Simulation summary

compound & case & method & remark & result \\
\hline
α-cristobalite SiO2(101) with 4.9 single silanols per nm² & reaction O-Si(OEt)3* → O-Si(OH)(OEt)2* + CH2=CH2 (alkene elimination; following O-H* + Si(OEt)4 → O-Si(OEt)3* + EtOH; the grafted Si is bonded to one O of the surface), 1.63 nm² cell & ωB97M-V//r2SCAN+rVV10 & not checked against measurements & Ea 2.42 eV; reverse barrier from the adsorbed products 1.78 eV \\
Si(111) terminated with one Cl per outermost Si atom & etch step (*Si)2SiCl2 → the surface without it + SiCl2(g) (SiCl2 leaving; once the site has reacted with 1 HCl), lateral cell area of 1.15 nm² & rev-vdW-DF2//r2SCAN+rVV10 & r2SCAN+rVV10 missed its lab check on barriers; includes the strain of a crowded layer & Ea 1.66 eV; activation energy of the reverse reaction, measured from an intermediate 0.34 eV; overall barrier height with desorption, max(Ej − Ei) for state j after state i 1.68 eV \\